rhombohedral IrRhNi2Al4 [R-3m]; MS-PBEl; heat of formation -0.85 eV per atom
tetragonal Sc5SnSe4 [I4/m]; r2SCAN meta-GGA; heat of formation -1.59 eV per atom
Ni7Sn [P-6m2]; SevenNet-0 (machine-learned potential); heat of formation -0.06 eV per atom
triclinic CaGe2O5; DFT (PBEsol); heat of formation -2.21 eV per atom
tetragonal Ti4NbN5 [I4/mmm]; DFT (PBEsol); heat of formation -1.80 eV per atom
hexagonal TiMnInC [P63mc]; SevenNet-0 (machine-learned potential); heat of formation -0.34 eV per atom
hexagonal RbY2TlSe4 [P-6m2]; DFT-LDA (remark: doubtful: it includes the strain energy of another functional's geometry); heat of formation -1.56 eV per atom
Sn3Ge3Se5Te [P3m1]; DFT-LDA (remark: doubtful: it includes the strain energy of another functional's geometry); heat of formation -0.31 eV per atom
rhombohedral Sc4PtNi2Ga [R-3m]; DFT (PBEsol); heat of formation -0.72 eV per atom
tetragonal YNi4Si6 [I-42m]; rev-vdW-DF2 (remark: doubtful: it includes the strain energy of another functional's geometry); heat of formation -0.44 eV per atom
hexagonal Ca3Ta2O3S4 [P63]; SevenNet-l3i5 (machine-learned potential); heat of formation -2.08 eV per atom
orthorhombic ordered Mg0.2Hg0.4Zn0.4Se [C2221]; r2SCAN meta-GGA; heat of formation -0.71 eV per atom